First-principles data

clean Si(001)-2×1, reaction P (second layer) + Si (top layer) → P (top layer) + Si (second layer) (direct exchange between the top two layers; the two bonded atoms swap places directly, with no adatom or vacancy to help), 2.36 nm² cell by rev-vdW-DF2//r²SCAN+rVV10 (remark: not checked against measurements; a bare dimer is flat rather than buckled in some state; a structure isn't fully relaxed; its electronic state is in doubt) → ΔE‡_rev 1.69 eV
silicon, B at a substitutional site (BSi), q = -1, no scattering by free electrons or holes by r²SCAN + T-matrix and Boltzmann transport (remark: this method missed its lab check on dopants that give free carriers) → phononic thermal conductivity at 300 K with 1 × 10¹⁷ defects per cubic centimeter 165 W m⁻¹ K⁻¹, lattice thermal conductivity (LTC) with 1 × 10^18 defects/cm^3 at T = 300 K 164 W m⁻¹ K⁻¹, phonon thermal conductivity at 300 K and a defect density of 1 × 10¹⁹ cm⁻³ 159 W m⁻¹ K⁻¹, phonon thermal conductivity at 300 K and a defect density of 1 × 10²⁰ cm⁻³ 129 W m⁻¹ K⁻¹, lattice thermal conductivity at 300 K for a defect concentration of 1 × 10²¹ cm⁻³ 75.2 W m⁻¹ K⁻¹
(2×2) phase of fcc-site O on Ir(111) at 1/4 ML coverage, F atom (bonded to B; one of 2 alike) of intact adsorbed BF3, areal coverage of 0.98 per square nanometer by r²SCAN ΔSCF on r²SCAN+rVV10 geometries (remark: not checked against measurements; a bond of the surface opens) → F 1s binding energy shift relative to F bonded to B in gas-phase BF3 (work function of the adsorbate-free surface added) -4.49 eV, F 1s BE shift, initial-state part (adsorbate-free surface WF added, reference: F bonded to B in gas-phase BF3) -2.09 eV, final-state contribution to the F 1s core-level shift relative to F bonded to B in gas-phase BF3, with the work function of the adsorbate-free surface added -2.40 eV
SiH2OC(CH3)(CHC(CH3)(O))* → SiHOC(CH3)(CHC(CH3)(O))* + H* on the Si-terminated PtSi(011) surface (b < a < c) by optB88-vdW//rev-vdW-DF2 (remark: the same calculation in rev-vdW-DF2 missed its lab check; an earlier saddle may be higher; no saddle was found on the path) → ΔE_max of the proposed path vs. adsorbed reactant 0.06 eV
MoPt2 in Immm, monocrystalline with (110) top facet, current flow in the plane of that facet and normal to [1-11], zero surface specularity by PBEsol + a Boltzmann size-effect model (remark: not checked against measurements; its bulk resistivity comes from a calculation that missed its lab check; the lattice has imaginary phonons at 295 K in one or more functionals) → thin-film resistivity at 295 K and 5 nm thickness 29.2 μΩ·cm, thin-film resistivity at 295 K and 10 nm thickness 23.3 μΩ·cm, thin-film resistivity at 295 K and 20 nm thickness 20.1 μΩ·cm
an adatom of Na on free-standing monolayer InSe by dielectric-dependent range-separated hybrid r²SCAN (remark: depends on the cell's size; a charge is only barely stable; such values missed their lab check) → (0/-) acceptor level above the valence band 3.16 eV, (0/-) acceptor level below the conduction band 0.01 eV, (0/-1) charge transition level relative to the vacuum level -3.78 eV
ferroelectric LN in R3c, substitutional La on the Li site (LaLi), each chemical potential set to the energy per atom of the pure element by r²SCAN with HSE06 band edges (remark: not checked against measurements) → energy of defect formation with the Fermi level at the gap centre -4.00 eV, equilibrium charge state for a mid-gap Fermi level 2 e
OH-terminated amorphous HfO2 (6.7 OH nm⁻²), reaction CH3O3S* + H2O → MeSO3H + OH* at a full inhibitor layer of methanesulfonic acid (bound by MeSO3H + OH* → CH3SO3* + H2O; 4.2 per nm²), in-plane cell area 1.19 nm² by HSE06-D3(BJ)//r²SCAN+rVV10 (remark: r2SCAN+rVV10 missed its lab check on layers' densities and losses; one patch of a glass that a learned potential made) → E(separated products) − E(separated reactants) 0.96 eV
amorphous InGaZnO4 with a low mass density of 4.75 g cm⁻³, O atom (bonded to 1 In and 2 Ga; 3.86 Å from the defect) at an O vacancy holding two H (charge +2; as one H on metal and a hydroxyl; the missing O was bonded to 2 In, 1 Ga and 1 Zn; nearest metals Ga at 1.9 Å, In at 2.2 Å, In at 2.6 Å, Zn at 2.6 Å and Zn at 3.5 Å) by LAK on r²SCAN geometries (remark: such values missed their lab check; a learned potential made the glass) → ¹⁷O NMR quadrupolar coupling parameter C_Q 2.77 MHz
*SiClN(CH3)2 → *SiN(CH3)2 + *Cl on the Si/Ti-terminated Ti5Si3(0001) facet by harmonic transition-state theory on r²SCAN+rVV10//rev-vdW-DF2 (remark: the same calculation in rev-vdW-DF2 missed its lab check on barriers; run without spin, with rev-vdW-DF2's change with spin added; the program warned about an electronic state) → log10 k_f(200 °C) in s⁻¹ -1.1, log10 k_f(300 °C) in s⁻¹ 1.4, log10 k_f(400 °C) in s⁻¹ 3.2, log10 of the reverse rate constant in s⁻¹ at 300 °C, per site at unit coverages -7.2
CCHCHC(ads) → 2 CHC(ads) on Ru(10-11) by harmonic transition-state theory on optB88-vdW//rev-vdW-DF2 (remark: the same calculation in rev-vdW-DF2 missed its lab check on barriers) → log10 k_f(200 °C) in s⁻¹ -1.4, log10 k_f(300 °C) in s⁻¹ 1.3, log10 k_f(400 °C) in s⁻¹ 3.1, log10 of the reverse rate constant in s⁻¹ at 300 °C, per site at unit coverages 2.0
the aqueous reaction H2O + SiH(OSiH3)3 → Si(OH)(OSiH3)3 + H2, undissociated molecules at 1 mol/L in pure water, no explicit solvent by r²SCAN-D4/SMD//B3LYP-D4 (remark: checked against only a few measurements) → reaction Gibbs energy Δ_rG at 25 °C -92.1 kJ/mol
bare α-Al2O3 (0001) substrate, F atom (bonded to C; F-C 1.38 Å; one of 2 alike) of intact adsorbed hexafluorobutadiene, areal coverage of 0.73 per square nanometer by r²SCAN+rVV10 → vertical offset Δz from the highest non-H atom of the pre-adsorption surface 3.4 angstrom
reaction MoBr* → Mo* + Br* on Mo/N-terminated β-Mo2N(001) by rev-vdW-DF2 (remark: this method puts whole depositions too far uphill) → ΔE_rxn (species adsorbed separately) 0.19 eV
adsorbate-free Mo(110) paired with hydroxylated monoclinic-phase ZrO2(-111) bearing 4.5 bridging OH per square nanometre, initial uptake of MoCl5 after the inhibitor pyridine (100 Pa; a layer with a one-molecule gap in each cell wherever it stays), precursor partial pressure 10 Pa by transition-state theory on rev-vdW-DF2//r²SCAN+rVV10 (no better than guessing on published processes) (remark: this method missed its lab check on sticking probabilities; first steps on ideal surfaces, not a film's selectivity; this approach missed its lab check on selectivity; uptake on Mo(110) may be too high; uptake on ZrO2 may be too high) → log10 of the relative uptake rate on Mo(110) versus ZrO2 at 250 °C 0.0, log10 of the relative uptake rate on Mo(110) versus ZrO2 at 400 °C -0.2
gaseous GeMe3(NMe2), name: (dimethylamino)trimethylgermane by binary-encounter-Bethe (BEB) theory on Hartree-Fock orbitals with an ωB97M-V threshold (remark: not checked against measurements) → total electron impact ionisation cross-section at 8 eV 0.0278 Å², total electron impact ionisation cross-section at 10 eV 0.436 Å², total electron impact ionisation cross-section at 12 eV 0.965 Å², total electron impact ionisation cross-section at 15 eV 2.49 Å², total electron impact ionisation cross-section at 20 eV 6.99 Å², total electron impact ionisation cross-section at 30 eV 13.6 Å²
TS1 (Si(OSiH3)F2-OSiH3 + NH3, Si–O cleavage, SiO2 cluster model, aq.), 3 further explicit waters, etchant at 1 mol/L, associative path; at this point: Si-N forms by ωB97M-V/SMD//B3LYP-D4 → Si-O Wiberg bond order (bond to the leaving group) 0.78, IAO atomic charge at the Si centre 2.03 e, IAO charge on the leaving O -1.01 e, Wiberg bond index of the forming Si–N bond 0.12
molybdenum disilicide in I4/mmm, atomic site-swapping disorder, S_LRO = 0.90, versus 1 for the ordered crystal and 0 for random site occupancy by r²SCAN on PBEsol geometries (remark: run without spin, though such a defect may be magnetic) → N(E_F) 0.21 states/(eV atom), energy per atom relative to the perfect crystal 0.167 eV atom⁻¹
a-Si3N4 with 4.3 NH2/nm² and 4.3 NH/nm², Mo(C6H6)2 adsorbed on a full inhibitor layer of acetic acid (bound by AcOH + NH2* → C2H3O2* + NH3; 4.3 per nm²), in-plane cell area 1.16 nm² by transition-state theory on r²SCAN+rVV10 (remark: not checked against measurements; a structure isn't fully relaxed; one patch of a glass that a learned potential made; the slab has a lower form; with estimated vibrations) → molecular desorption activation energy from the local Arrhenius slope at 250 °C 0.63 eV, log10 of the desorption prefactor of the molecularly adsorbed species in s⁻¹ at 250 °C 16.4, log10 of the first-order rate constant for molecular desorption in s⁻¹ at 150 °C 8.9, log10 of the first-order rate constant for molecular desorption in s⁻¹ at 250 °C 10.4, log10 of the first-order rate constant for molecular desorption in s⁻¹ at 350 °C 11.3
interstitial H in amorphous In-Ga-Zn oxide (In:Ga:Zn = 2:1:1) by r2SCAN (remark: a learned potential made the glass; the activation energy is too high, to judge by measurements) → standard deviation among samples of the long-range migration barrier measured from the deepest site, charge +1 0.20 eV
pristine W(110), reaction RuCpEt(CO)2 → Ru(C5H5)(CO)2* + Et* (RuCpEt(CO)2 = dicarbonyl(cyclopentadienyl)(ethyl)ruthenium), in-plane cell area 1.13 nm² by r²SCAN+rVV10 (remark: this method missed its lab check on barriers) → activation energy E_a referenced to the adsorbed state 0.52 eV, transition-state level, with the zero of energy at the separated reactants -3.99 eV
LaRh3Si2 in P6/mmm by r2SCAN (remark: not checked against measurements; the lattice has imaginary phonons at 295 K in one or more functionals) → S_F,open/S_F,total 76 %, closed electron pockets, proportion of FS area 17 %, relative Fermi surface area of closed hole-like pockets 7 %
Ru9Zn7Sb8 in Fm-3m, r2SCAN structure by HSE06 + Boltzmann transport with a constant relaxation time (remark: the same calculation in r2SCAN missed its lab check on Hall coefficients for a constant mean free path; the mean Hall coefficient's sign depends on the scattering that is assumed) → low-field ordinary Hall constant at 295 K (positive if hole-like) -4.45 ×10⁻¹⁰ m³/C
an isolated pair of neutral V and Kr atoms, lowest electronic state found by scalar-relativistic r²SCAN → energy gap between the two lowest electronic configurations found at 0.25 Å 0.52 eV, energy gap between the two lowest electronic configurations found at 0.3 Å 0.96 eV, energy gap between the two lowest electronic configurations found at 0.35 Å 0.05 eV, energy gap between the two lowest electronic configurations found at 0.4 Å 0.05 eV, energy gap between the two lowest electronic configurations found at 0.45 Å 0.23 eV, energy gap between the two lowest electronic configurations found at 0.5 Å 0.51 eV
one adsorbed Ru atom on the bare (10-10) surface of GaN by transition-state theory on PBEsol with r²SCAN+rVV10's prefactor (remark: the same calculation in r2SCAN+rVV10 missed its lab check on barriers) → jump rate per path along the easiest diffusion direction at 25 °C 110000 s⁻¹, jump rate per path along the easiest diffusion direction at 100 °C 3e+06 s⁻¹, jump rate per path along the easiest diffusion direction at 250 °C 1.3e+08 s⁻¹, jump rate per path along the easiest diffusion direction at 400 °C 1.1e+09 s⁻¹
gas-phase reaction Al(iPr)Cl2 → AlCl2 + iPr by CCSD(T)//PBE0-D3(BJ) (remark: not checked against measurements) → DH_298 (bond dissociation enthalpy) 309.0 kJ/mol
NaCu4Sb2 in R-3m, r2SCAN structure by PBEsol → mean Fermi velocity v_F 8.04 ×10⁵ m/s
H2O adsorbed on Si-terminated MnP-type RhSi(011) (axes b < a < c) by rev-vdW-DF2 (remark: this method missed its lab check on binding energies) → free energy of adsorption with harmonic vibrational contributions at 200 °C and 10 Pa 0.45 eV, free energy of adsorption with harmonic vibrational contributions at 300 °C and 10 Pa 0.67 eV, free energy of adsorption with harmonic vibrational contributions at 400 °C and 10 Pa 0.89 eV
polar o-ZrO2 co-doped on the cation sublattice with Ca (3.12%) and Ta (6.25%), fully relaxed, single Zr29Ta2CaO64 SQS by r²SCAN+rVV10 → effective coordination number around O 3.4, mean interatomic distance from O to its bonded neighbors 2.138 angstrom
ScAl7N8 in Cm, substitutional Mo on the Al site (MoAl), ordered alloy, Wyckoff position 2a, coordinated by 4 N at an average distance of 1.91 Å by HSE06 (remark: a charge may not be stable) → lowest stable charge state -2 e
glassy Ga2O3, Ga atom (neighbours O at 1.84, 1.87, 1.91 and 1.93 Å; nearest metal Ga at 2.94 Å; 1.76 Å from the defect) at an O vacancy (charge +1; the missing O was bonded to 3 Ga; nearest metals Ga at 1.7 Å, Ga at 1.8 Å, Ga at 2.1 Å, Ga at 3.1 Å and Ga at 3.1 Å) by HSE06 on r²SCAN geometries (remark: a learned potential made the glass; this form is never the stable one in HSE06) → site-projected s spin magnetisation (PAW sphere) 0.014 electrons, α minus β p-electron population in the atom's PAW sphere 0.014 electrons, l = 2 spin population in the atom's PAW augmentation sphere 0.008 electrons
monoclinic zirconium oxide in P21/c, Zr interstitial (Zr(i)), charge +1, spin 1/2, about C1 symmetry, nucleus: Zr with 7 O at 2.13 to 2.44 Å and 2 Zr at 2.57 to 2.76 Å, part of the defect and with the most spin by DD-PBE0 on HSE06 geometries (remark: hardly checked against measurements for such a metal; much of the isotropic part may be the PAW potential's error; the isotropic part is numerically unsure by about 3 MHz; the orbital term is left out, and may be large; the isotropic part lacks core polarization) → isotropic ⁹¹Zr HFCC -30.1 MHz